According to HSE06 hybrid DFT, a neutral Cu vacancy (V$_{\mathrm{Cu}}$) in cubic ZrNi$_{4}$Cu in F$\bar{4}$3m (24-atom cell, μ$_{i}$ = μ$_{i}$(pure element)) (remark: doubtful: it includes the strain energy of another functional's geometry) has a formation energy of 1.88 eV. According to PET-MAD-S 1.6 (machine-learned potential), a neutral P vacancy (V$_{\mathrm{P}}$) (site 1 of 2) in hexagonal Sc$_{4}$P$_{3}$Te in P6$_{3}$/mmc (48-atom cell, μ$_{i}$ = μ$_{i}$(pure element)) has a formation energy of 3.95 eV. According to MS1, neutral antisite Al on the In sublattice (Al$_{\mathrm{In}}$) in orthorhombic In$_{2}$Al$_{2}$P$_{3}$As in Fmm2 (32-atom cell, μ$_{i}$ = μ$_{i}$(pure element)) (remark: doubtful: it includes the strain energy of another functional's geometry) has a formation energy of -1.01 eV. According to r2SCAN+SOC, a neutral Sc vacancy (V$_{\mathrm{Sc}}$) (14-fold site) in trigonal Sc$_{9}$Ga$_{3}$O$_{2}$ in P$\bar{3}$m1 (28-atom cell, μ$_{i}$ = μ$_{i}$(pure element)) (remark: doubtful: it includes the strain energy of another functional's geometry) has a formation energy of 1.02 eV. At the r2SCAN meta-GGA level, neutral antisite Se on the Te sublattice (Se$_{\mathrm{Te}}$) in tetragonal K$_{2}$Li$_{2}$SeTe in P4mm (48-atom cell, μ$_{i}$ = μ$_{i}$(pure element)) shows a formation energy of -0.46 eV. At the HSE06 hybrid DFT level, a neutral O vacancy (site 2 of 3) in BaSn2O3 in Pca21 (24-atom cell, from the pure elements) (remark: doubtful: it includes the strain energy of another functional's geometry) shows a formation energy of 3.93 eV. At the HSE06 hybrid DFT level, a neutral S vacancy (site 2 of 6) in Pb5Sn3S8 in Pmm2 (32-atom cell, from the pure elements) (remark: doubtful: it includes the strain energy of another functional's geometry) shows a formation energy of 1.75 eV. According to DFT-LDA, neutral antisite S on the Se sublattice (S$_{\mathrm{Se}}$) (site 8 of 9) in triclinic Ti$_{2}$Sn$_{3}$SSe$_{9}$ in P1 (30-atom cell, μ$_{i}$ = μ$_{i}$(pure element)) (remark: doubtful: it includes the strain energy of another functional's geometry) has a formation energy of -0.32 eV. According to DFT (PBEsol), a neutral O vacancy (3-fold site) in Lu2Ti2O7 in C2/m (33-atom cell, from the pure elements) has a formation energy of 6.25 eV. At the HSE06 hybrid DFT level, a neutral O vacancy (V$_{\mathrm{O}}$) (next to 3 Cu and 1 Mg) in orthorhombic MgCu$_{2}$O$_{4}$ in Imma (28-atom cell, μ$_{i}$ = μ$_{i}$(pure element)) (remark: doubtful: it includes the strain energy of another functional's geometry) shows a formation energy of -1.39 eV. According to HSE06 hybrid DFT, a neutral native Rh interstitial (Rh$_{\mathrm{i}}$) in hexagonal Mg$_{3}$Ir$_{2}$RhSn$_{3}$ in P$\bar{6}$2m (27-atom cell, μ$_{i}$ = μ$_{i}$(pure element)) (remark: doubtful: it includes the strain energy of another functional's geometry) has a formation energy of 1.62 eV. According to HSE06 hybrid DFT, neutral antisite In on the Ag sublattice (In$_{\mathrm{Ag}}$) in hexagonal AgIn in P6/mmm (in the indium-rich limit, using a cell of 36 atoms) (remark: doubtful: it includes the strain energy of another functional's geometry) has a formation energy of 0.48 eV.